{"compound": "Na2Hg2Te3", "space_group": "R-3m", "system": "temperature: 300, doping: 20", "method": "a constant relaxation time in r²SCAN with spin-orbit coupling", "Seebeck coefficient with 10²⁰ electrons per cm³ at 300 K from the bands alone [μV/K]": -24, "Seebeck coefficient with 10²⁰ holes per cm³ at 300 K from the bands alone [μV/K]": 172}
{"compound": "CaMg15Si8", "space_group": "F-43m", "system": "temperature: 300, doping: 20", "method": "a constant relaxation time in r²SCAN", "Seebeck coefficient with 10²⁰ electrons per cm³ at 300 K from the bands alone [μV/K]": -116, "Seebeck coefficient with 10²⁰ holes per cm³ at 300 K from the bands alone [μV/K]": 204}
{"compound": "CdZnSnSb2Te", "space_group": "P3m1", "system": "temperature: 300, doping: 20", "method": "a constant relaxation time in r²SCAN", "Seebeck coefficient with 10²⁰ electrons per cm³ at 300 K from the bands alone [μV/K]": -67, "Seebeck coefficient with 10²⁰ holes per cm³ at 300 K from the bands alone [μV/K]": 27}